Computed values

Within PBEsol on HSE06 geometries, Sn on Ga's site with added F (charge 0; 2.8 Å into the amorphous InGaZnO4 from the interface; nearest its centre are O at 1.5 Å, Ga at 1.7 Å and O at 1.8 Å) in a stack of non-crystalline Al₂O₃ layer over a non-crystalline InGaZnO₄ underlayer (remark: atoms' shifts narrowly missed their lab check; one small model of the interface; includes a wider rearrangement of the stack) is found to have an initial-state O 1s binding-energy shift caused by the defect (one atom 4.0 Å from the defect's centre) of -0.04 eV, an initial-state O 1s binding-energy shift caused by the defect (one atom 4.2 Å from the defect's centre) of -0.09 eV, an initial-state Ga 2p binding-energy shift caused by the defect (one atom 4.2 Å from the defect's centre) of 0.42 eV, an initial-state Ga 2p binding-energy shift caused by the defect (one atom 4.3 Å from the defect's centre) of -0.11 eV and an initial-state Ga 2p binding-energy shift caused by the defect (one atom 4.4 Å from the defect's centre) of -0.10 eV. the surface reaction RhH(CO)₄_ads → Rh(CO)₄_ads + H_ads on Rh(111) with 6.0 × 10¹⁴ cm⁻² of preadsorbed NH (surface cell area 1.01 nm²) was studied in optB88-vdW//rev-vdW-DF2 (remark: the same calculation in rev-vdW-DF2 missed its lab check on clean surfaces' barriers; a bond is so stretched that an adsorbate may be little more than its pieces; the layer rearranges into a higher form than its reference, and a lower one may exist; an adsorbed state may be short-lived; it may split as it lands; the top lies below the separated reactants or products), where its activation barrier from the adsorbed reactant equals -0.06 eV. Within DD-r2SCAN, Sb on B's site in cubic BAs [F-43m] (net spin 0 μB at charge +2 and 1 μB at charge +1) (remark: such barriers missed their lab check, and real ones can be far lower) is found to have a Marcus capture barrier (electron capture at charge +2) of 1.84 eV, a classical capture barrier from the configuration-coordinate curves (hole capture at charge +1) of 1.99 eV and a Marcus capture barrier (hole capture at charge +1) of 2.31 eV. Within TASK, near-interfacial O_i defect in an a-SiO₂/a-InGaZnO₄ stack (in a-InGaZnO₄, 4.7 Å from interface 1, bonded to 1 In, 1 O and 1 Zn for q = +2, to 1 Ga, 1 In and 1 Zn for q = -2) (remark: one site in one model; not converged with the cell's size; the same calculation in HSE06 missed its lab check) is found to have an effective correlation energy U (charge -1) of -0.86 eV. Within harmonic transition-state theory on RPBE//rev-vdW-DF2, the reaction Ru(acac)2(CO)2* → Ru(CH3C(O)CHC(CH2)O)(acac)(CO)2* + H* on Ru(0001) precovered with 5.7 NH per nm² (1.59 nm² cell, acac: acetylacetonate) (remark: any barrier to entering the layer is left out; may be too fast, as any rise to the separated fragments isn't counted) is found to have a log10 of the reaction probability per collision from the gas (300 °C, if the layer doesn't block it) of -20.0. Within r2SCAN+rVV10, the etch step (*Si)3CH + H(g) → (*Si)2CH2 + *Si• (H• breaking the C-Si back bond, from the C side) on H-terminated 4H-SiC(0001̄) (one H per surface C atom) (0.98 nm² surface cell) (remark: on the hexagonally stacked one of this polytype's two terraces) is found to have a length of the new C-H bond in the product of 1.09 Å. the product-side complex in the gas-phase protolytic ligand exchange Mo(CH₃O)₂F₄ + CH₃OH → Mo(CH₃O)₃F₃ + HF (S = 0) was studied in ωB97X-V, where its Mo-F distance (bond that the reaction breaks) equals 3.80 Å, its Mo-F Mayer bond order (bond that the reaction breaks) equals 0.02, its H-O distance (bond that the reaction breaks) equals 3.01 Å, its H-O Mayer bond order (bond that the reaction breaks) equals 0.00, its Mo-O distance (bond that the reaction forms) equals 1.81 Å and its Mo-O Mayer bond order (bond that the reaction forms) equals 1.13. Within r2SCAN with HSE06 band edges, vanadium replacing Pb in antiferroelectric PbZrO₃ (4h Wyckoff site, 8 O neighbours, mean distance 2.73 Å) (remark: a further charge may be stable; this method missed its lab check) is found to have a highest stable charge of 3 e and a lowest stable charge of -2 e. Within RPBE, an Ir monomer at a close-packed step on V(110) (remark: the same calculation in r2SCAN+rVV10 missed its lab check on barriers; the program warned about an electronic state) is found to have a hopping barrier on the upper terrace of 0.439 eV, a Ehrlich-Schwoebel barrier by a hop (descent saddle less terrace saddle) of 1.383 eV and a Ehrlich-Schwoebel barrier by exchange (descent saddle less terrace saddle) of 0.118 eV. A Ga atom (bonded to 4 O; 2.46 Å from the defect) at interstitial H (charge +1; as a hydroxyl; nearest metals Ga at 2.4 Å, Ga at 2.5 Å, Ga at 2.5 Å, Zn at 3.0 Å and Ga at 3.1 Å) in a-Ga-Zn-O (cation ratio Ga:Zn = 5:1) was studied in r²SCAN (remark: such values missed their lab check; a learned potential made the glass), where its quadrupole coupling C_Q of ⁷¹Ga equals 13.5 MHz and its field-gradient asymmetry η equals 0.37. Al on Hf's site next to Nb on Hf's site in monoclinic HfO2 [P21/c] (in its lowest form at each charge) was studied in r²SCAN (remark: not checked against measurements), where its relaxation volume (charge -1, Fermi level at the valence band top) equals -4.3 Å³ and its relaxation volume (charge -1, Fermi level at the conduction band bottom) equals -5.1 Å³. the reaction MoO2Cl2* → MoO2Cl* + Cl* on Mo(110) precovered with 7.1 CO per nm² (1.12 nm² cell) was studied in optB88-vdW//rev-vdW-DF2 (remark: the same calculation in rev-vdW-DF2 missed its lab check on clean surfaces' barriers), where its energy of the transition state relative to the gas-phase reactant equals -3.75 eV and its energy of the transition state less that on the clean surface, both relative to the gas equals 0.72 eV. Within LAK on r2SCAN geometries, MgZnO₂ in space group Pmc2₁ doped to 2.6×10²¹ cm⁻³ with Zr on the Mg sublattice (12.5% of sites) (chemically ordered alloy, neutral supercell dopants, host r2SCAN lattice constants, m site symmetry, SOC neglected) (remark: not checked against measurements; the host is distorted throughout the cell; another form is close in energy, and other methods may prefer it; one dopant per cell can't show mixed charge states) is found to have a number of free carriers per dopant in the host's bands of 0.00. Hf replacing Ge paired with Si replacing Ge in α-quartz GeO₂ (charge +1, spin 1/2, about C1 symmetry, nucleus: Ge with 4 O at 1.73 to 1.74 Å, 4.4 Å from the atom with the most spin) was studied in PBEsol on HSE06 geometries (remark: HSE06, which gave the structure, may spread the hole too far), where its quadrupole coupling eQVzz/h of ⁷³Ge equals 8.27 MHz and its net spin on the atom (in its Voronoi cell) equals -0.001 electrons. a Si DB backed by three Si atoms near the Si(001)/HfSiO₄ interface (0.5 Å into the Si from interface 2, the lower (001) face of Si against HfSiO4, total charge 0, reaction: Si• + H2O → Si-OH + H) was studied in HISS (remark: one path at one site in one model; the released atom ends up bonded, not free; an end point may not be fully relaxed; more than one step, with one saddle converged; not checked against measurements), where its energy of the transition state relative to the neutral dangling bond alone and H2O in the gas equals 0.97 eV. A Ga atom (bonded to 4 O; 3.39 Å from the defect) at an O vacancy (charge 0; the missing O was bonded to 2 Ga and 1 Zn; nearest metals Zn at 1.4 Å, Ga at 1.7 Å, Ga at 3.0 Å, Ga at 3.1 Å and Ga at 3.4 Å) in amorphous Ga-Zn oxide (Ga:Zn = 1:1) was studied in HSE06 on r2SCAN geometries (remark: such values missed their lab check; a learned potential made the glass; the sign means little, as η is near 1), where its quadrupole coupling C_Q of ⁷¹Ga equals -19.3 MHz.